B2 IrAl (Pm-3m), Mg substituting for Al, 1 in 16 by LAK (remark: doubtful: it includes the strain energy of another functional's geometry) -> substitutional energy 0.14 eV
CsPO2H2 (Pnma), Si-on-P substitution (Si_P), 1 in 8 by DFT-PBEsol -> substitutional energy 2.15 eV